Simulation summary

Hf3IrSi4 (Pm); r²SCAN+rVV10; density of states within about 0.2 eV of the Fermi level: 0.348 states/eV per atom
CoPtO$_2$ (R$\bar{3}$m, #166); MACE-MPA-0 (machine-learned potential); volume: 11 Å³ per atom
AgCo$_6$ (P$\bar{3}$m1, #164); PET-OMat-S (machine-learned potential); formation energy: 0.2 eV per atom
Ga$_9$Ni$_3$Y$_2$ (Cmcm, #63); DFT (PBE); volume: 16 Å³ per atom
SrRuO3 (C2/m), +2% biaxial strain in the (100) plane; DFT (PBE); longest distance from Ru to its first shell of neighbours: 2.026 Å; strain normal to the (100) plane: -2.929 %
HfSr$_2$SiO$_6$ (Fm$\bar{3}$m, #225); hybrid DFT (HSE06); calculated band gap: 5.9 eV
Al$_2$GaInO$_6$ (R3, #146), under uniaxial strain of +2.4% in the [0001] direction, other dimensions fixed; DFT (PBEsol); mean distance to the nearest neighbour: 1.922 Å; shortest distance from In to its first shell of neighbours: 2.085 Å; longest distance from In to its first shell of neighbours: 2.290 Å
GaMn$_3$N (P4/mmm, #123); AM05 (remark: not the ground state; doubtful: the cells may be in different spin or electronic states, so their differences needn't come from the stated change); density of states within about 0.4 eV of the Fermi level: 0.958 states/eV per atom; largest spin moment on one atom: 1.666 μB; vs observed: GaMn3N (cubic, Pm-3m): ordered moment 2.34 μB (for Mn, 4.2 K)
Ga$_2$PAs (Pm, #6), 44% unlike-species pairs, Pm ordering; DFT (PBE); formation energy: -0.4 eV per atom
NbW$_2$HfC$_4$ (Pmm2, #25); MACE-MPA-0 (machine-learned potential); shear modulus (Hill average): 120.3 GPa; Young's modulus (Hill average): 322.3 GPa; Poisson's ratio (Hill average): 0.339; longitudinal speed of sound in a polycrystal: 6.220 km/s; transverse speed of sound in a polycrystal: 3.070 km/s; elastic Debye temperature: 459.0 K
Ga$_4$TeSe$_2$S (P3m1, #156); PBE+D3(BJ); calculated smallest direct gap: 0.361 eV
WNbGe$_2$Si$_2$ (Amm2, #38); DFT (r2SCAN); density: 8.947 g/cm³; mean distance to the nearest neighbour: 2.672 Å; lattice constant a: 4.665 Å; lattice constant b: 4.665 Å; lattice constant c: 8.157 Å; mean distance from the Nb site to its 10 nearest neighbours: 2.699 Å